At the PBEsol level, Ir2 Pd5 Zn1 [Imma, #74] shows a DOS within ~0.4 eV of E$_{F}$ of 1.162 states/eV per atom.
At the LDA level, the $\mathrm{Se_{P}}$ defect in P1 V3 [Pm$\bar{3}$n, #223] (1 in 8) shows a DOS within ~0.4 eV of E$_{F}$ of 0.715 states/eV per atom.
According to r2SCAN+rVV10, a neutral Ge vacancy in Mo2Ru3Si3Ge2 [P2/m] (30-atom cell) has a DOS within ~0.4 eV of E$_{F}$ of 0.485 states/eV per atom.
According to optB88-vdW, Hf1 N3 Y2 [I4/mmm, #139] has a DOS within ~0.4 eV of E$_{F}$ of 0.181 states/eV per atom.
According to HSE06, S substituting for Te (site 1 of 2) in SnTe2 [P63mc] (1 in 16) has a DOS within ~0.4 eV of E$_{F}$ of 0.323 states/eV per atom.
At the PBEsol level, Pd1 Ta4 V1 [Amm2, #38] shows a DOS within ~0.4 eV of E$_{F}$ of 0.940 states/eV per atom and a mixing energy relative to V$_{5}$Pd and Ta$_{5}$Pd in the Cmmm structure of 15.12 meV/atom.
At the GFN1-xTB (tight binding) level, the $\mathrm{B_{Pt}}$ defect in 1T-PtSe$_{2}$ (1 in 9) shows a DOS within ~0.4 eV of E$_{F}$ of 0.348 states/eV per atom.
At the HSE06 level, the $\mathrm{Sn_{Al}}$ defect in Al4 Ni3 Pt1 [I4/mmm, #139] (1 in 16) shows a DOS within ~0.4 eV of E$_{F}$ of 0.301 states/eV per atom.
According to r2SCAN+SOC, the $\mathrm{Mo_{Ir}}$ defect in face-centered cubic Ir (1 in 27) has a DOS within ~0.4 eV of E$_{F}$ of 0.789 states/eV per atom.
At the OFR2 level, Pd1 S6 Ta2 [C2/m, #12] shows a DOS within ~0.4 eV of E$_{F}$ of 0.117 states/eV per atom.
According to r2SCAN, the $\mathrm{Ge_{Sn}}$ defect in Au2 Ba1 Sn1 [P6$_{3}$/mmc, #194] (1 in 8) has a DOS within ~0.4 eV of E$_{F}$ of 0.451 states/eV per atom.
According to vdW-DF3-opt1, As1 Cd1 Sb1 Sn1 [Cm, #8] has a DOS within ~0.4 eV of E$_{F}$ of 0.118 states/eV per atom.
According to r2SCAN+D3(BJ)+SOC, the neutral $\mathrm{V_{La}}$ defect (next to 1 Sb, 3 Se and 2 Sn) in La4 Sb1 Se2 Sn1 [P2/m, #10] (32-atom cell) has a DOS within ~0.4 eV of E$_{F}$ of 0.346 states/eV per atom.
At the PBEsol level, the $\mathrm{Ga_{Mg}}$ defect in Cu1 Mg1 P1 [P6$_{3}$/mmc, #194] (5.56% Ga) shows a DOS within ~0.4 eV of E$_{F}$ of 0.111 states/eV per atom.
At the r2SCAN level, the $\mathrm{Bi_{Sn}}$ defect (site 1 of 3) in Ag1 Ba2 Ir3 Sn4 [C222, #21] (1 in 12) shows a DOS within ~0.4 eV of E$_{F}$ of 0.636 states/eV per atom.
According to rev-vdW-DF2, a substitutional vanadium impurity at the Si site in Fe1 Si2 [P4/mmm, #123] (1 in 16) has a DOS within ~0.4 eV of E$_{F}$ of 0.534 states/eV per atom.